1. amorphous oxide of Ga and Zn in the atomic ratio 2:1, Ga atom (bonded to 5 O; 2.59 Å from the defect) at interstitial H (charge -1; as a hydroxyl; nearest metals Ga at 2.4 Å, Ga at 2.6 Å, Ga at 2.9 Å, Zn at 3.0 Å and Ga at 3.1 Å): r²SCAN (remark: not checked against measurements; a learned potential made the glass; metals trap two of the electrons; without the cell's charged background, about 0.2 eV higher per unit of positive charge; with the core hole its sign may differ) ΔEB(Ga 1s, initial state) with respect to the pristine-film Ga average 0.26 eV, initial-state ΔBE(Ga 1s) vs. the same atom without the defect 0.42 eV
2. amorphous In-Ga oxide (In:Ga = 2:1), Ga atom (bonded to 4 O; 3.27 Å from the defect) at an O vacancy holding one H (charge -1; as H on metal; the missing O was bonded to 4 In; nearest metals In at 2.0 Å, In at 2.2 Å, In at 2.4 Å, In at 2.6 Å and Ga at 3.4 Å): r²SCAN (remark: not checked against measurements; a learned potential made the glass; it may ionize in a larger cell; metals trap two of the electrons, and in HSE06 such forms are almost never as stable as charge +1; includes a lasting rearrangement of the glass; without the cell's charged background, about 0.2 eV higher per unit of positive charge; with the core hole its sign may differ) ΔEB(Ga 1s, initial state) with respect to the pristine-film Ga average -0.03 eV, initial-state ΔBE(Ga 1s) vs. the same atom without the defect 0.15 eV
3. amorphous oxide of Ga and Zn in the atomic ratio 5:1, Ga atom (bonded to 4 O; 3.74 Å from the defect) at interstitial H (charge -1; as H on metal; nearest metals Zn at 1.7 Å, Ga at 1.7 Å, Zn at 2.8 Å, Ga at 3.1 Å and Ga at 3.1 Å): r²SCAN (remark: not checked against measurements; a learned potential made the glass; usually not the lowest form at this charge; without the cell's charged background, about 0.2 eV higher per unit of positive charge; with the core hole its sign may differ) ΔEB(Ga 1s, initial state) with respect to the pristine-film Ga average -0.50 eV, initial-state ΔBE(Ga 1s) vs. the same atom without the defect -0.06 eV
4. amorphous In-Ga oxide (In:Ga = 1:5), Ga atom (bonded to 5 O; 1.87 Å from the defect) at an O vacancy (charge +2; the missing O was bonded to 3 Ga; nearest metals Ga at 1.9 Å, Ga at 1.9 Å, Ga at 2.0 Å, Ga at 3.5 Å and Ga at 3.6 Å): r²SCAN (remark: not checked against measurements; a learned potential made the glass; without the cell's charged background, about 0.2 eV higher per unit of positive charge; with the core hole its sign may differ) ΔEB(Ga 1s, initial state) with respect to the pristine-film Ga average 0.08 eV, initial-state ΔBE(Ga 1s) vs. the same atom without the defect 0.11 eV
5. a-InGaZnO (In:Ga:Zn = 1:4:1), Ga atom (with a share of the trapped electrons; neighbours O at 1.86, 1.92 and 1.99 Å; nearest metal Ga at 2.47 Å; 1.73 Å from the defect) at an O vacancy (charge 0; the missing O was bonded to 3 Ga; nearest metals Ga at 1.5 Å, Ga at 1.7 Å, Ga at 2.5 Å, Ga at 3.3 Å and Ga at 3.5 Å): r²SCAN (remark: not checked against measurements; a learned potential made the glass; with the core hole its sign may differ) ΔEB(Ga 1s, initial state) with respect to the pristine-film Ga average 0.02 eV, initial-state ΔBE(Ga 1s) vs. the same atom without the defect -0.04 eV
6. amorphous oxide of Ga and Zn in the atomic ratio 1:5, Ga atom (bonded to 4 O and 1 H; to 4 O without the defect; 1.79 Å from the defect) at an O vacancy with one H 2.5 Å away (charge -1; as H on metal; the missing O was bonded to 1 Ga and 3 Zn; the metals nearest to the vacant site are Ga at 1.6 Å, Zn at 1.6 Å, Zn at 1.7 Å, Zn at 2.5 Å and Ga at 3.2 Å): r²SCAN (remark: not checked against measurements; a learned potential made the glass; metals trap two of the electrons, and in HSE06 such forms are almost never as stable as charge +1; without the cell's charged background, about 0.2 eV higher per unit of positive charge; with the core hole its sign may differ) ΔEB(Ga 1s, initial state) with respect to the pristine-film Ga average -0.03 eV, initial-state ΔBE(Ga 1s) vs. the same atom without the defect 0.03 eV
7. a-InGaZnO (In:Ga:Zn = 1:2:1), Ga atom (neighbours O at 1.84, 1.89 and 1.91 Å; H at 1.55 Å; nearest metal Zn at 2.95 Å; 1.55 Å from the defect) at an O vacancy holding one H (charge +1; as H on metal; the missing O was bonded to 1 In and 2 Ga; nearest metals Ga at 1.8 Å, Ga at 2.2 Å, In at 3.3 Å, In at 3.4 Å and Ga at 3.5 Å): r²SCAN (remark: not checked against measurements; a learned potential made the glass; without the cell's charged background, about 0.2 eV higher per unit of positive charge; with the core hole its sign may differ) ΔEB(Ga 1s, initial state) with respect to the pristine-film Ga average -0.06 eV, initial-state ΔBE(Ga 1s) vs. the same atom without the defect -0.01 eV
8. amorphous oxide of In and Ga in the atomic ratio 1:2, Ga atom (bonded to 5 O; 2.11 Å from the defect) at an O vacancy (charge +2; the missing O was bonded to 2 In and 1 Ga; nearest metals Ga at 2.1 Å, In at 2.2 Å, In at 2.4 Å, Ga at 2.9 Å and Ga at 3.4 Å): r²SCAN (remark: not checked against measurements; a learned potential made the glass; without the cell's charged background, about 0.2 eV higher per unit of positive charge; with the core hole its sign may differ) ΔEB(Ga 1s, initial state) with respect to the pristine-film Ga average -0.37 eV, initial-state ΔBE(Ga 1s) vs. the same atom without the defect -0.09 eV